Computed values

We ran GGA-PBEsol on tungsten(VI) sulfide (P4/nmm, #129) and found that its formation energy per atom is -0.1 eV per atom.

We ran HSE12s on the (010) face of BaInTaO5 (barium indium tantalum oxide) (C2/c, #15) (9.7 Å film) and found that its computed energy gap is 2.6 eV.

We ran DD-RSH-CAM on a neutral Br monovacancy in Cs2InCrBr6 (cesium indium chromium bromide) (Fm-3m, #225) (30-atom cell) (remark: not the ground state) and found that its computed largest spacing between adjacent energy levels near the Fermi level is 2.368 eV, its computed HOMO-LUMO gap is 2.368 eV, its net spin magnetisation per cell is 10 Bohr magnetons and its maximum local spin moment is 3.740 Bohr magnetons.

We ran MEAM (force field) on V5Co8 (R-3m) and found that its elastic modulus C44 is 72.68 GPa, its Poisson's ratio (Voigt–Reuss–Hill average) is 0.306, its vL (polycrystal) is 5.881 km s⁻¹, its transverse sound velocity vt of the polycrystalline aggregate is 3.108 km s⁻¹ and its Debye temperature from elastic constants is 453.8 K.

We ran HSE on substitutional Ge on the Al site (5-fold site) in Ca2MgZn4Al3 intermetallic (C222, #21) (1 in 9) and found that its DOS within ~0.4 eV of EF is 0.336 states/eV per atom.

We ran GGA-PBEsol on Sb substituting for Co in fluorite-type CoSi2 (Fm-3m) (1 in 8) and found that its substitution energy E_sub is 4.3 eV.

When PdNiCu intermetallic (I4mm, #107) is calculated with MACE-MPA-0 (machine-learned potential) (remark: without LO-TO splitting), the ω_max(Γ) is 221 cm-1.

We ran vdW-DF2 on a neutral Te vacancy (site 2 of 2) in Ba4SeTe3 (Cmmm) (32-atom cell) and found that its net spin magnetisation per cell is 0.000 Bohr magnetons and its maximum local spin moment is 0.000 Bohr magnetons.

When the (11-20) face of CoNiCu3 intermetallic (R3m, #160) (5.0 Å film) is calculated with AM05 (remark: doubtful: it includes the strain energy of another functional's geometry), the specific surface energy is 2.6 J m⁻².

As measured, undoped CdSiP2 (I-42d) has a band gap of 2.2 eV. When Mn substituting for Cd in CdSiP2 (I-42d) (1 in 10) is calculated with mBJ, the computed largest spacing between adjacent energy levels near the Fermi level is 1.689 eV and the computed HOMO-LUMO gap is 1.689 eV.

We ran MS-B86bl on the (110) face of AuNiSb (gold nickel antimonide) (F-43m, #216) (8.5 Å film) (remark: doubtful: it includes the strain energy of another functional's geometry) and found that its specific surface energy is 0.9 J m⁻².

When Rb2CaZn2Se2S2 (Cm, #8) is calculated with r²SCAN, the G_VRH is 18.03 GPa, the Young's modulus E in the Hill approximation is 44.98 GPa, the enthalpy of mixing ΔH_mix from the C2/m end members Rb2CaZn2Se4 and Rb2CaZn2S4 is 5.248 meV atom⁻¹, the Poisson's ratio (Voigt–Reuss–Hill average) is 0.247, the vL (polycrystal) is 3.714 km s⁻¹ and the transverse sound velocity vt of the polycrystalline aggregate is 2.152 km s⁻¹.

We ran r²SCAN+SOC on substitutional Ge on the C site (site 1 of 2) in Ta5Nb5C2N3 (P3m1, #156) (25% Ge) and found that its DOS within ~0.4 eV of EF is 0.434 states/eV per atom.

When a neutral Co monovacancy (site 1 of 2) in RuCo2CuAl4 intermetallic (P4/mmm, #123) (32-atom cell) is calculated with GGA-PBEsol, the DOS within ~0.4 eV of EF is 0.356 states/eV per atom.

We ran PET-OMat-S (machine-learned potential) on ordered Sr0.75Ca0.25HfSb2 (R-3m, #166) and found that its compression modulus is 52 GPa.

When the (010) face of Fr2Tl3I5 (francium thallium iodide) (C2/m, #12) (10.1 Å film) is calculated with HSEsol, the electron affinity (EA) is 1.7 eV.

When the (100) face of ordered Cd0.8Hg0.2S0.6Se0.4 (Imm2, #44) (8.4 Å film) is calculated with GGA-PBEsol, the specific surface energy is 0.3 J m⁻².

When the (11-20) face of Ni2AuSn4 intermetallic (R-3m, #166) (8.4 Å film) is calculated with r²SCAN, the mean NN distance is 2.582 angstrom, the film thickness measured between the outermost atomic centers is 6.735 angstrom and the shortest interatomic distance is 2.500 angstrom.

We ran r²SCAN on the (010) face of CuP4 (copper phosphide) (P2_1/c, #14) (7.3 Å film) and found that its specific surface energy is 0.7 J m⁻².

When the (001) face of NiFe intermetallic (I4_1/amd, #141) (12.4 Å film) is calculated with HSE12s (remark: doubtful), the DOS within ~0.2 eV of EF is 0.228 states/eV per atom and the spin polarization around the Fermi energy is -17.01 %.

When the (100) face of Cu3Sn intermetallic (I4/mmm, #139) (7.7 Å film) is calculated with HSE, the work function is 4.5 eV.

We ran GGA-PBEsol on the (110) face of Ti2Ag5 intermetallic (I4/mmm, #139) (10.2 Å film) and found that its work function is 4.1 eV.

When AuCu2AlS4 (gold copper aluminum sulfide) (I-42m, #121) is calculated with r²SCAN+SOC, the DOS within ~0.4 eV of EF is 0.596 states/eV per atom.

We ran r²SCAN on BaNiAuP (barium nickel gold phosphide) (P4/nmm, #129) and found that its a is 3.914 angstrom, its unit-cell edge length c is 11.33 angstrom, its theoretical density is 8.116 g cm⁻³, its mean NN distance is 2.635 angstrom and its shortest interatomic distance is 2.254 angstrom.